Calculated properties

ωB97M-V//r²SCAN+rVV10 predicts that the reaction Mo(NtBu)2(NMe2)* + H2 → MoH(NtBu)(NHtBu)(NMe2)* on surface product of (t-BuN)2Mo(NMe2)2 + O-H* → O-Mo(N-t-Bu)2(NMe2)* + NHMe2 on a-SiO2 with 4.1 OH sites per square nanometer (1.45 nm² cell) (remark: not checked against measurements; one patch of a glass that a learned potential made; the slab has a lower form) has a ΔE‡ (from the adsorbed state) of 1.69 eV, an apparent barrier (transition state vs. separated reactants) of 1.60 eV and a reaction energy from the separated reactants to the adsorbed products, with the surface annealed of 0.24 eV.